DFT results

r2SCAN meta-GGA gives the In_Cu–Pt_Cu defect pair in Cu (copper) [Fm3̄m] (separated by 4.41 Å, their lattice sites by 4.37 Å, 2 host atoms adjacent to both, 108-site supercell) a shortest platinum-copper distance of 2.56 Å and a displacement of Pt from the ideal lattice site of 0.02 Å.